When Re_Si (next to 6 Co and 3 Ti) in TiCoSi (#157) (sublattice concentration 1/9) is calculated with vdW-DF2, the substitutional energy is 1.92 eV.
We ran PET-MAD-S 1.6 (machine-learned potential) on Se_Po in Pb2Bi2S3Po2 (#164) (sublattice concentration 1/8) (remark: doubtful: it includes the strain energy of another functional's geometry) and found that its substitutional energy is -0.55 eV.
When Sr substituting for Hf in 1T-HfTe2 (P-3m1) (1 in 9) is calculated with rVV10, the substitutional energy is 0.04 eV.
We ran PET-MAD-S 1.6 (machine-learned potential) on F_S (next to 1 Mo and 2 Nb) in NbMo2ReS8 (#25) (sublattice concentration 1/16) (remark: doubtful: it includes the strain energy of another functional's geometry) and found that its substitutional energy is -2.30 eV.
When I_Te in Nb3AsTe3 (#176) (sublattice concentration 1/18) is calculated with N12 (remark: doubtful: it includes the strain energy of another functional's geometry), the substitutional energy is 0.87 eV.
We ran MACE-MPA-0 (machine-learned potential) on Ge substituting for Pd in L12 PdCu3 (Pm-3m) (1 in 8) and found that its substitutional energy is 0.37 eV.
When Lu substituting for La (site 1 of 3) in La5Ru2Ga (Fmmm) (1 in 20) is calculated with hybrid DFT (HSE06), the substitutional energy is -0.24 eV.
We ran PET-MAD-S 1.6 (machine-learned potential) on V substituting for W (next to 2 Se and 4 Te) in a sheet of W2SeTe3 (1 in 12) and found that its substitutional energy is -1.07 eV.
When P_Se in Sb4SeTe5 (#160) (sublattice concentration 1/4) is calculated with DFT (LDA), the substitutional energy is 0.96 eV.
We ran optPBE-vdW on Pb_Mg (site 2 of 3) in CaMg5Pt6 (#65) (sublattice concentration 1/15) (remark: doubtful: it includes the strain energy of another functional's geometry) and found that its substitutional energy is 1.74 eV.
When Ge_O in α-silver gallium oxide (#166) (sublattice concentration 1/14) is calculated with DFT (LDA) (remark: doubtful: it includes the strain energy of another functional's geometry), the substitutional energy is 7.03 eV.
We ran hybrid DFT (HSE06) on As_S (site 2 of 4) in Mo3SnS4Se4 (#156) (sublattice concentration 1/12) (remark: doubtful: it includes the strain energy of another functional's geometry) and found that its substitutional energy is 1.54 eV.
We ran vdW-DF3-opt1 on Y_Ti in rutile (titania) (sublattice concentration 1/8) and found that its substitutional energy is 1.54 eV.
When Au_Hg in HgRhF6 (#148) (sublattice concentration 1/4) is calculated with DFT-PBEsol, the substitutional energy is 2.08 eV.
When Ni_Cu in Y2AuCuSi2 (#187) (sublattice concentration 1/4) is calculated with SOGGA, the substitutional energy is -0.42 eV.
When Sr_Ca in CaPdBN (#129) (sublattice concentration 1/16) is calculated with WC (remark: doubtful: it includes the strain energy of another functional's geometry), the substitutional energy is 0.25 eV.